Simulation summary

Compound & Symmetry & Functional & Average imaginary part of the interband relative permittivity (800–2500 nm) \\
\hline
orthorhombic ScFeB$_4$ & Pbam, orthorhombic & r2SCAN meta-GGA & 26 \\